Formula  Method  log10 of the island density in cm⁻²  Uncovered seed fraction at 1 ML [%]
Pd film deposited at 0.001 ML/s on the Rh(100) substrate held at 363 K  PBE barriers and bonds in kinetic Monte Carlo  12.34  17.1
Rh epilayer grown at 0.5 monolayers/s on a (100)-oriented Rh substrate at 630 K  PBE barriers and bonds in kinetic Monte Carlo  12.52  8.83
Au on Pd(100) (strain −2%, substrate temperature 320 K, deposition rate 0.15 ML/s)  PBE barriers and bonds in kinetic Monte Carlo  12.61  4.18
Cu film deposited at 0.001 ML/s on the Rh(100) substrate held at 350 K  PBE barriers and bonds in kinetic Monte Carlo  11.96  9.05
Ag on Pd(100) (strain +2%, substrate temperature 297 K, deposition rate 0.5 ML/s)  PBE barriers and bonds in kinetic Monte Carlo  12.93  6.88
Pd epilayer grown at 0.2 monolayers/s on a (100)-oriented Pd substrate at 380 K  PBE barriers and bonds in kinetic Monte Carlo  12.95  13.7
Cu film deposited at 0.02 ML/s on the Pd(100) substrate held at 300 K  PBE barriers and bonds in kinetic Monte Carlo  13.29  0.440
Cu(100) homoepitaxy under +2% strain at 635 K and a deposition rate of 100 ML/s  PBE barriers and bonds in kinetic Monte Carlo  12.32  3.17